DFT (PBEsol) run on In3Al2N4Sb (space group R3m) finished: volume = 16 Å³ per atom
DFT (PBEsol) run on LiZrPtIn (space group F-43m) finished: volume = 17 Å³ per atom
DFT (PBEsol) run on SrNaSb (space group F-43m, #216) finished: volume = 36 Å³ per atom
r2SCAN meta-GGA run on MgZn2O3 (space group I4/mmm) finished: volume = 10 Å³ per atom
r2SCAN meta-GGA run on ordered Cd0.5Zn0.5S0.75Se0.25 (space group Cmm2, #35) finished: volume = 23 Å³ per atom
r2SCAN meta-GGA run on ordered Hf0.5Zr0.5Zn (space group P4/mmm, #123) finished: volume = 18 Å³ per atom
MACE-MPA-0 (machine-learned potential) run on HfTi2Mo (space group Immm) finished: volume = 18 Å³ per atom
mBEEF run on ZnCd2F6 (space group P-3m1, #164) finished: volume = 12 Å³ per atom